Simulation summary

Crystal  Space group  Case  Method  Remark  Result
wurtzite InN  -  neutral In vacancy (V(In)), biaxial ε_∥ = -1.5% on (0001), 36 atoms/cell  GGA-PBE  doubtful: the moment doesn't fit the electron count, so bands are partly filled on this k-mesh  total spin magnetic moment of the cell 2.854 μ_B; largest on-site spin moment 0.452 μ_B
MoTe2  P21/m  In substituting for Mo (site 1 of 2), 25% In  PBE+D3(BJ)  -  lattice parameter a 6.359 Å; length of lattice vector b 3.487 Å; lattice parameter c 13.65 Å; avg. dopant–NN distance (8 neighbors) 3.014 Å; ΔV_atom/V_atom 4.011 %
WMoS3Se  P3m1  P replacing S (P(S)) (site 3 of 3), doped with 16.7% phosphorus  r²SCAN  doubtful  total spin magnetic moment of the cell 0.329 μ_B; largest on-site spin moment 0.118 μ_B
CaMgSi2O6 diopside  -  Zn replacing Mg (Zn(Mg)), 1/4 substitution  SevenNet-0+D3(BJ) (machine-learned potential)  -  energy of substitution 3.25 eV
delta1-MoN(11-20)  -  7.1 Å thin film  GGA-PBEsol  -  average nearest-neighbor distance 2.104 Å; slab thickness d between the centres of the outermost atoms 5.562 Å; separation of the closest pair of atoms 2.056 Å
Ag8OF3  P-3m1  -  GGA-PBEsol  -  volume per atom 14.2 Å^3/atom
Th2CeO6  Immm  -  SevenNet-l3i5 (machine-learned potential)  -  volume per atom 14.4 Å^3/atom
Mg2CdZn3Te6  P3m1  -  GGA-PBEsol  -  lattice parameter a 4.417 Å; lattice parameter c 21.82 Å
ZnSiN2  R3m  -  HSEsol  -  theoretical max. energy gap near E_F 1.825 eV; theoretical HOMO-LUMO energy gap ΔE_HL 1.825 eV
NbWS2Te2  Pm  -  r2SCAN+D3(BJ)-ATM  doubtful  density of states N(E) averaged over approximately E_F ± 0.4 eV 0.454 states/eV per atom
Sb3In2(10-11)  P-3m1  14.3 Å thin film  GGA-PBE  -  average nearest-neighbor distance 3.008 Å; slab thickness d between the centres of the outermost atoms 13.02 Å; separation of the closest pair of atoms 2.872 Å
Sn3C2Ge  I-4m2  neutral Sn vacancy (V(Sn)) (2-fold site), 30-atom cell, μ_i = μ_i(pure element)  r²SCAN  doubtful: it includes the strain energy of another functional's geometry  defect formation energy 0.51 eV
Bi4O4Cl3Br  Amm2  2D form, 1-layer  PBE+D3  -  VBM depth below vacuum 7.37 eV
YRu2Si2  I4/mmm  Sb replacing Si (Sb(Si)), 1/10 substitution  r²SCAN  -  density of states N(E) averaged over approximately E_F ± 0.4 eV 0.451 states/eV per atom
RuNi(10-10)  R-3m  4.5 Å thin film  r²SCAN  -  theoretical VBM–CBM gap 0.00 eV
Zn2PBr  P3m1  -  PBE+D3(BJ)  -  lattice parameter a 3.975 Å; lattice parameter c 6.785 Å; mass density 4.322 g/cm³; average nearest-neighbor distance 2.362 Å; mean spacing of neighbouring layers 6.785 Å
FeTaO4  Cmcm  -  GGA-PBE  -  formation energy -2.00 eV per atom
VW2NbS8  Pmm2  neutral vanadium-on-W antisite defect (site 2 of 2), 24-atom cell, μ_i = μ_i(pure element)  PET-OMat-S (machine-learned potential)  doubtful: it includes the strain energy of another functional's geometry  defect formation energy -0.38 eV
NaLiSc2Te4  P4/mmm  Br replacing Te (Br(Te)) (next to 2 Na and 4 Sc), doped with 25% bromine  GGA-PBE  -  lattice parameter a 5.997 Å; lattice parameter c 5.764 Å; avg. dopant–NN distance (6 neighbors) 2.960 Å; ΔV_atom/V_atom -2.696 %
marcasite-type FeSe2(100)  -  7.0 Å thin film  GGA-PBE  doubtful  electron work function 4.49 eV
ScPb2TaO6  Amm2  Cu substituting for Pb, 1 in 8  GGA-PBEsol  -  lattice parameter a 8.010 Å; length of lattice vector b 5.703 Å; lattice parameter c 5.820 Å; avg. dopant–NN distance (3 neighbors) 2.011 Å; ΔV_atom/V_atom -2.263 %
WP  P-6m2  -  LDA  -  density of states N(E) averaged over approximately E_F ± 0.2 eV 0.379 states/eV per atom; mean magnitude of the group velocity on the Fermi surface 6.867 10⁵ m/s
Ga6TeSe5  Cm  sheet, 2 layers  r2SCAN+D3(BJ)  doubtful  electron affinity 3.59 eV
TaW2Mo2(100)  C2/m  12.9 Å thin film  PET-OMat-S (machine-learned potential)  -  γ_surf 3.42 J/m^2
NbCoCu  Imma  Mn replacing Nb (Mn(Nb)), doped with 25% manganese  r²SCAN  -  density of states N(E) averaged over approximately E_F ± 0.4 eV 0.864 states/eV per atom; spin polarization near the Fermi level -2.06 %; total spin magnetic moment of the cell 8.859 μ_B; largest on-site spin moment 3.634 μ_B
Al3GaBAs5  R3m  -  GGA-PBEsol  doubtful: it includes the strain energy of another functional's geometry  formation energy referenced to the R3m phases of Ga4BAs5 and Al4BAs5 5.422 meV atom⁻¹
Mg4I5Br3  Cm  2D form, 2L  PBE+D3(BJ)  -  theoretical direct band gap 3.683 eV
Y3ScO6  P3m1  N replacing O (N(O)) (next to 4 Y), 1/18 substitution  GGA-PBEsol  -  total spin magnetic moment of the cell 1 μ_B
Zr2Ti3N5  R-3m  neutral Ti vacancy (site 1 of 2), 40-atom cell, from the pure elements  r2SCAN+D3(BJ)  doubtful: it includes the strain energy of another functional's geometry  defect formation energy 3.89 eV
PbSiGe2  R3m  neutral Pb vacancy (V(Pb)), supercell size: 28 atoms  GGA-PBEsol  -  mean outward relaxation of the nearest neighbours around the defect -0.646 Å; largest host-atom relaxation distance 0.827 Å
VPd3Ni2Si3  Amm2  -  GGA-PBE  -  density of states N(E) averaged over approximately E_F ± 0.4 eV 0.681 states/eV per atom; spin polarization near the Fermi level -4.92 %; largest on-site spin moment 0.843 μ_B
rock salt ScN(001)  -  4.5 Å thin film  GGA-PBEsol  -  γ_surf 1.33 J/m^2